V4SiTe8 (F-43m) | DFT-LDA (remark: doubtful: it includes the strain energy of another functional's geometry) | E_f -0.28 eV atom⁻¹
Sc₅AlN₆ (P2/m, No. 10) | AM05 (remark: doubtful: it includes the strain energy of another functional's geometry) | E_f -1.79 eV atom⁻¹
TiCrC₂ (R3m, No. 160) | r2SCAN+rVV10 | E_f -0.44 eV atom⁻¹
Ti2CuSn (P4/mmm) | optPBE-vdW | E_f -0.22 eV atom⁻¹
Sb₂GaP₃ (R3, No. 146) | SCAN (remark: doubtful: it includes the strain energy of another functional's geometry) | E_f 0.21 eV atom⁻¹
NiGe (P2₁3, No. 198) | r²SCAN | E_f -0.08 eV atom⁻¹
B₅P₃BiSb (R3m, No. 160) | GGA-PBEsol | E_f 0.17 eV atom⁻¹
CdZrGeO₅ (C2/c, No. 15) | r²SCAN | E_f -2.38 eV atom⁻¹
InGaTeS₅ (P1, No. 1) | DFT-LDA (remark: doubtful: it includes the strain energy of another functional's geometry) | E_f -0.39 eV atom⁻¹
PbGeS₂ (R3̄m, No. 166) | GGA-PBEsol | E_f -0.40 eV atom⁻¹
TaWMo₂C₄ (P3m1, No. 156) | BLYP (remark: doubtful: it includes the strain energy of another functional's geometry) | E_f -0.22 eV atom⁻¹
MgHgIn₂F₁₀ (P1̄, No. 2) | r²SCAN | E_f -2.71 eV atom⁻¹